The (001) surface of Ba4LaO5 in I4/m was studied in DFT-r2SCAN, where its surface energy equals 0.37 J/m².
Ruddlesden-Popper bilayer calcium ruthenate was studied in DFT-r2SCAN (remark: the magnetic order is undecided), where its net moment equals 0.33 μB per atom.
Mg2CdO3 in P-3m1 was studied in DFT-r2SCAN, where its density equals 5.49 g/cm³, its energy above competing phases equals 53 meV/atom and its cohesive energy equals 4.52 eV/atom.
Co2Nd5O12 in C2/m was studied in DFT-r2SCAN, where its energy of formation equals -2.77 eV per atom.